Calculated properties

C7H6N2 binding to [Ga(H2O)6]³⁺ in water (giving [Ga(C7H6N2)(H2O)5]³⁺ + H2O), ligand, in any protonation state: benzimidazole; ωB97M-V/SMD//B3LYP-D4 with 12 explicit outer waters (remark: this method missed its lab check; the method's mean absolute error on like measurements is 1.8 log units); log10 of the stability constant at 25 °C: 2.8; standard Gibbs free energy change for the reaction at 25 °C: -16.2 kJ mol⁻¹
reaction [Sr(H2O)9]²⁺ + C2H6O7P2²⁻ ⇌ [Sr(C2H6O7P2)(H2O)5] + 4 H2O in aqueous solution, ligand, in any protonation state: 1-hydroxyethane-1,1-diphosphonate; ωB97M-V/C-PCM//B3LYP-D4 with no outer waters (remark: the same calculation in ωB97M-V/SMD missed its lab check); log10 of the stability constant at 25 °C: 14.7